crystal	system	functional	remark	result
a shorted capacitor of polar (Pca21) Hf0.5Zr0.5O2 (001) between N-ended TiN(111) electrodes	8 cation planes thick, ordered alloy, rock-salt TiN strained to fit the film, abrupt single-domain model, polarization counted from cubic fluorite, with 1/2 O added and 1/2 H added for each outermost cation at its top interface, at the bottom electrode	LDA on r2SCAN+rVV10 geometries	the same calculation in r2SCAN+rVV10 missed its lab check; an electrode reconstructed; includes any change in the interface's bonding	electron barrier with polarization pointing away from the electrode minus that with it pointing toward the electrode -2.08 eV
shorted MIM structure with TiN(001) plates and a (001)-oriented P4mm PbZr0.5Ti0.5O3 insulator	16 cation planes thick, ending in (Zr,Ti)O2 below and PbO above, ordered alloy, rock-salt TiN strained to fit the film, abrupt single-domain model, at the bottom electrode	PBEsol on r2SCAN+rVV10 geometries	the same calculation in r2SCAN+rVV10 missed its lab check; the electrode is strained by up to 5.5%; sensitive to spin; a band edge may be pinned at the Fermi level; carriers spilled into the film in r2SCAN+rVV10, so barriers and fields reflect a pinned band edge, not the interface; electrons in the film probably pin an interface's barrier; includes any change in the interface's bonding	electron barrier with polarization pointing away from the electrode minus that with it pointing toward the electrode 0.53 eV
shorted parallel-plate capacitor made of (0001)-oriented WZ Ga0.67Sc0.33N and (001)-oriented, rhodium-terminated RhAl electrodes	8 cation layers, cation-ordered alloy with the minority species in zigzag chains, CsCl-structured RhAl strained into lattice match with the film, sharp-interface monodomain model	PBEsol on r2SCAN+rVV10 geometries	the same calculation in r2SCAN+rVV10 missed its lab check; includes any change in the interface's bonding	electron barrier with polarization pointing away from the electrode minus that with it pointing toward the electrode 0.46 eV
shorted parallel-plate capacitor made of (0001)-oriented WZ Al0.67Sc0.33N and (111)-oriented, titanium-terminated TiN electrodes	8 cation planes thick, ordered alloy with zigzag chains of the rarer cation, rock-salt TiN strained to fit the film, abrupt single-domain model, with Hf in place of all the outermost cations at its top interface, at the bottom electrode	PBEsol on r2SCAN+rVV10 geometries	the same calculation in r2SCAN+rVV10 missed its lab check; the electrode is strained by up to 5.6%; includes any change in the interface's bonding	electron barrier with polarization pointing away from the electrode minus that with it pointing toward the electrode -1.19 eV
short-circuited Ag(111)/Hf0.5Zr0.5O2(001)/Ag(111) capacitor with a polar Pca2_1 film	idealized single-domain stack with sharp interfaces, ordered alloy film of 8 cation planes, its in-plane lattice imposed on cubic close-packed Ag, polarization taken as the change from cubic fluorite	RPBE on r2SCAN+rVV10 geometries	the same calculation in r2SCAN+rVV10 missed its lab check; includes any change in the interface's bonding	electron barrier with polarization pointing away from the electrode minus that with it pointing toward the electrode -0.51 eV
V(110)/w-Al0.75Sc0.25N(0001)/V(110) capacitor in short circuit	8 cation planes thick, ordered alloy with zigzag chains of the minority cation, bcc V strained to the film, single domain	RPBE on r2SCAN+rVV10 geometries	the same calculation in r2SCAN+rVV10 missed its lab check; the electrode is strained by up to 5.3%; an interface reacted; includes any change in the interface's bonding	electron barrier with polarization pointing away from the electrode minus that with it pointing toward the electrode -0.54 eV
zero-bias junction of FE HfO2(001) (Pca2_1) with Hf-terminated HfN(111) on both sides	8 cation layers, rock-salt HfN strained to match the film, abrupt interfaces, single domain, polarization referenced to cubic fluorite	r2SCAN+rVV10	this method missed its lab check; the electrode is strained by up to 5.8%; includes any change in the interface's bonding	electron barrier with polarization pointing away from the electrode minus that with it pointing toward the electrode -0.73 eV; effective screening length -0.052 Å
shorted parallel-plate capacitor made of (0001)-oriented WZ Al0.86B0.14N and (111)-oriented, nitrogen-terminated TiN electrodes	monodomain film with 8 cation planes, chemically ordered with the minority cation in zigzag chains, lattice mismatch taken up by straining the rocksalt TiN	TASK on r2SCAN+rVV10 geometries	the same calculation in r2SCAN+rVV10 missed its lab check; an electrode reconstructed; an interface reacted; includes any change in the interface's bonding	electron barrier with polarization pointing away from the electrode minus that with it pointing toward the electrode -0.03 eV
short-circuited Mo(110)/ZrO2(001)/Mo(110) capacitor with a polar Pca2_1 film	8 cation planes thick, bcc Mo strained to fit the film, abrupt single-domain model, polarization counted from cubic fluorite, with 1 O added for each outermost cation at its top interface, at the top electrode	RPBE on r2SCAN+rVV10 geometries	the same calculation in r2SCAN+rVV10 missed its lab check; includes any change in the interface's bonding	electron barrier with polarization pointing away from the electrode minus that with it pointing toward the electrode 0.20 eV
a shorted capacitor of polar (Pca21) Hf0.5Zr0.5O2 (001) on Ti-ended TiN(111) and under Au(111)	8 cation planes thick, ordered alloy, rock-salt TiN and fcc Au strained to fit the film, abrupt single-domain model, polarization counted from cubic fluorite, at the top electrode	TASK on r2SCAN+rVV10 geometries	the same calculation in r2SCAN+rVV10 missed its lab check; an electrode reconstructed; includes any change in the interface's bonding	electron barrier with polarization pointing away from the electrode minus that with it pointing toward the electrode -1.24 eV
shorted parallel-plate capacitor made of (0001)-oriented WZ Al0.86B0.14N and (111)-oriented, silicon-terminated CoSi2 electrodes	8-cation-plane film, zigzag-chain ordered alloy, fluorite CoSi2 electrodes strained in-plane to match the film, sharp interfaces, single domain	r2SCAN+rVV10	this method missed its lab check; the electrode is strained by up to 7.1%; an electrode reconstructed; includes any change in the interface's bonding	electron barrier with polarization pointing away from the electrode minus that with it pointing toward the electrode -0.28 eV; effective screening length -0.009 Å
shorted parallel-plate capacitor made of (0001)-oriented WZ Ga0.67Sc0.33N and (111)-oriented, carbon-terminated TaC electrodes	8 cation layers thick, ordered alloy with minority cations in zigzag chains, rock-salt TaC strained to match the film, abrupt interfaces, single domain	PBEsol with a finer k-mesh on r2SCAN+rVV10 geometries	the same calculation in r2SCAN+rVV10 missed its lab check; includes any change in the interface's bonding	electron barrier with polarization pointing away from the electrode minus that with it pointing toward the electrode -0.30 eV
polar o-phase (Pca21) Hf0.5Zr0.5O2 (111) layer between two grounded Pt (111) contacts	6 cation planes thick, ordered alloy, fcc Pt strained to fit the film, abrupt single-domain model, polarization counted from cubic fluorite, with Si in place of all the outermost cations at its top interface, at the bottom electrode	PBEsol with a finer k-mesh on r2SCAN+rVV10 geometries	the same calculation in r2SCAN+rVV10 missed its lab check; an electrode reconstructed; rough, as the potential in the film isn't linear; includes any change in the interface's bonding	electron barrier with polarization pointing away from the electrode minus that with it pointing toward the electrode -0.21 eV
ferroelectric t-PbZr0.5Ti0.5O3(001) (P4mm) between (001)-oriented chromium plates with no voltage across them	16 cation planes thick, ending in (Zr,Ti)O2 below and PbO above, ordered alloy, bcc Cr strained to fit the film, abrupt single-domain model, at the top electrode	LDA on r2SCAN+rVV10 geometries	the same calculation in r2SCAN+rVV10 missed its lab check; sensitive to spin; a band edge may be pinned at the Fermi level; carriers spilled into the film in r2SCAN+rVV10, so barriers and fields reflect a pinned band edge, not the interface; electrons in the film probably pin an interface's barrier; includes any change in the interface's bonding	electron barrier with polarization pointing away from the electrode minus that with it pointing toward the electrode -0.06 eV
Mo(110)/w-Al0.67Sc0.33N(0001)/Mo(110) capacitor in short circuit	8 cation planes thick, ordered alloy with zigzag chains of the rarer cation, bcc Mo strained to fit the film, abrupt single-domain model, with 1/3 N removed for each outermost cation at its top interface, at the bottom electrode	RPBE on r2SCAN+rVV10 geometries	the same calculation in r2SCAN+rVV10 missed its lab check; includes any change in the interface's bonding	electron barrier with polarization pointing away from the electrode minus that with it pointing toward the electrode -0.37 eV
short-circuited W(110)/Hf0.5Zr0.5O2(001)/W(110) capacitor with a polar Pca2_1 film	8 cation planes thick, ordered alloy, bcc W strained to fit the film, abrupt single-domain model, polarization counted from cubic fluorite, with 1 O removed for each outermost cation at its top interface, at the top electrode	PBEsol with a finer k-mesh on r2SCAN+rVV10 geometries	the same calculation in r2SCAN+rVV10 missed its lab check; includes any change in the interface's bonding	electron barrier with polarization pointing away from the electrode minus that with it pointing toward the electrode 0.79 eV